First-principles data

| Compound | Space group | Case | Method | Result |
|---|---|---|---|---|
| Ga3NAs2 | P3m1, trigonal | - | PBE+D4 | electronic density of states near the Fermi level (within about 0.2 eV) 0.104 states/eV per atom |
| Zr3Cu4Ge2 | P-62m, hexagonal | +2% uniaxial strain parallel to [1-100] | GGA-PBEsol | electronic density of states near the Fermi level (within about 0.2 eV) 0.388 states/eV per atom; E(ε) − E(0) 2.968 meV/atom; uniaxial stress (+ tensile, − compressive) 3.106 GPa |
| CuSn3O4 | P4mm, tetragonal | - | DFT-LDA | electronic density of states near the Fermi level (within about 0.2 eV) 0.210 states/eV per atom |
| SnSi4C2Ge3 | Cm, monoclinic | biaxial ε_∥ = +1%, (001) plane | GFN1-xTB (tight binding) | electronic density of states near the Fermi level (within about 0.2 eV) 0.044 states/eV per atom; E(ε) − E(0) 1.869 meV/atom; mean biaxial stress (tension positive) 1.674 GPa |